DFT results

TlAgMgCl6 (thallium silver magnesium chloride) in #163 by r2SCAN+rVV10 => average Bader volume per Tl atom 17.7 Å^3, average Bader volume per Ag atom 19.4 Å^3, average Bader volume per Mg atom 5.5 Å^3, average Bader volume per Cl atom 28.8 Å^3
Mg-Ag-In compound MgAg6In in #38 by r2SCAN => average Bader volume per Mg atom 6.4 Å^3, average Bader volume per Ag atom 19.8 Å^3, average Bader volume per In atom 17.9 Å^3
Ba-Pt-Ag compound Ba3PtAg2 in #10 by r2SCAN => average Bader volume per Ba atom 32.3 Å^3, average Bader volume per Pt atom 39.3 Å^3, average Bader volume per Ag atom 39.9 Å^3
RbBaPO4 in #62 by r2SCAN => average Bader volume per Rb atom 23.0 Å^3, average Bader volume per Ba atom 23.7 Å^3, average Bader volume per P atom 2.8 Å^3, average Bader volume per O atom 15.9 Å^3
HfZrFe in C2/m by r2SCAN => average Bader volume per Hf atom 19.4 Å^3, average Bader volume per Zr atom 17.0 Å^3, average Bader volume per Fe atom 19.9 Å^3
V-Co-Pt compound V2CoPt2 in #12 by r2SCAN => average Bader volume per V atom 9.7 Å^3, average Bader volume per Co atom 11.9 Å^3, average Bader volume per Pt atom 18.7 Å^3
BaMgFeF7 (barium magnesium iron fluoride) in #14 by r2SCAN+U => average Bader volume per Ba atom 23.4 Å^3, average Bader volume per Mg atom 4.5 Å^3, average Bader volume per Fe atom 7.2 Å^3, average Bader volume per F atom 13.6 Å^3
LaRhPdP2 in P4/nmm by r2SCAN => average Bader volume per La atom 19.9 Å^3, average Bader volume per Rh atom 16.6 Å^3, average Bader volume per Pd atom 17.5 Å^3, average Bader volume per P atom 16.7 Å^3
CaEu(CN2)Br2 in #8 by r2SCAN => average Bader volume per Ca atom 13.7 Å^3, average Bader volume per Eu atom 20.1 Å^3, average Bader volume per C atom 6.3 Å^3, average Bader volume per N atom 17.8 Å^3, average Bader volume per Br atom 36.4 Å^3
C15H9F5N2O2SSe in P-1 by r2SCAN+rVV10 => average Bader volume per C atom 10.3 Å^3, average Bader volume per H atom 5.7 Å^3, average Bader volume per O atom 16.8 Å^3, average Bader volume per N atom 11.1 Å^3, average Bader volume per Se atom 30.4 Å^3, average Bader volume per S atom 4.1 Å^3
YTiBO5 in #15 by r2SCAN => average Bader volume per Y atom 12.3 Å^3, average Bader volume per Ti atom 6.7 Å^3, average Bader volume per B atom 1.3 Å^3, average Bader volume per O atom 12.4 Å^3
BaIn2Se4 in I422 by r2SCAN+rVV10 => average Bader volume per Ba atom 28.0 Å^3, average Bader volume per In atom 19.3 Å^3, average Bader volume per Se atom 36.4 Å^3
CsRbSiSe2S in #12 by r2SCAN+rVV10 => average Bader volume per Cs atom 39.6 Å^3, average Bader volume per Rb atom 29.2 Å^3, average Bader volume per Si atom 7.4 Å^3, average Bader volume per Se atom 44.3 Å^3, average Bader volume per S atom 34.7 Å^3
Co2FeSe4 (cobalt iron selenide) in #8 by r2SCAN => average Bader volume per Co atom 10.8 Å^3, average Bader volume per Fe atom 10.5 Å^3, average Bader volume per Se atom 22.5 Å^3
TlAcSe2 (thallium actinium selenide) in #166 by r2SCAN+rVV10 => average Bader volume per Tl atom 33.0 Å^3, average Bader volume per Ac atom 26.1 Å^3, average Bader volume per Se atom 38.1 Å^3
Ni-Pt-Sn compound Ni4PtSn in #191 by r2SCAN => average Bader volume per Ni atom 11.2 Å^3, average Bader volume per Pt atom 17.5 Å^3, average Bader volume per Sn atom 15.0 Å^3
C12H19N3O3 in #4 by r2SCAN+rVV10 => average Bader volume per C atom 9.3 Å^3, average Bader volume per H atom 5.4 Å^3, average Bader volume per O atom 17.3 Å^3, average Bader volume per N atom 15.0 Å^3
CoGa2TiO6 (cobalt gallium titanium oxide) in #146 by r2SCAN+U => average Bader volume per Co atom 9.1 Å^3, average Bader volume per Ga atom 7.2 Å^3, average Bader volume per Ti atom 6.9 Å^3, average Bader volume per O atom 11.6 Å^3
Zr2IrGe2 (zirconium iridium germanide) in #12 by r2SCAN => average Bader volume per Zr atom 14.8 Å^3, average Bader volume per Ir atom 22.4 Å^3, average Bader volume per Ge atom 19.2 Å^3
Na4Pa3UN8 (sodium protactinium uranium nitride) in #166 by r2SCAN => average Bader volume per Na atom 9.2 Å^3, average Bader volume per Pa atom 17.4 Å^3, average Bader volume per U atom 17.1 Å^3, average Bader volume per N atom 17.6 Å^3
Sc-Rh-Ga compound Sc6Rh2Ga in #71 by r2SCAN => average Bader volume per Sc atom 14.7 Å^3, average Bader volume per Rh atom 30.1 Å^3, average Bader volume per Ga atom 35.2 Å^3
Sr2Pt4SnSb3 (strontium platinum tin antimonide) in #115 by r2SCAN => average Bader volume per Sr atom 19.1 Å^3, average Bader volume per Pt atom 25.9 Å^3, average Bader volume per Sn atom 21.3 Å^3, average Bader volume per Sb atom 23.0 Å^3
BiInRuO6 (bismuth indium ruthenium oxide) in #163 by r2SCAN => average Bader volume per Bi atom 16.4 Å^3, average Bader volume per In atom 11.5 Å^3, average Bader volume per Ru atom 9.7 Å^3, average Bader volume per O atom 13.0 Å^3
SrZn2SnGe (strontium zinc tin germanide) in #107 by r2SCAN => average Bader volume per Sr atom 20.0 Å^3, average Bader volume per Zn atom 18.2 Å^3, average Bader volume per Sn atom 30.2 Å^3, average Bader volume per Ge atom 25.9 Å^3